According to r2SCAN+rVV10, a Se_Te center in trigonal WMo2S5Te (P3m1) (1 in 7) has a calculated gap between filled and empty levels of 0.119 eV.
At the PBEsol+DMFT level, L12 TiCo3 (Pm-3m) shows a calculated band gap of 0.00 eV.